Calculated properties

compound; symmetry; theory; computed band gap [eV]
PbBe₂P₂; P3̄m1; HSEsol; 0.00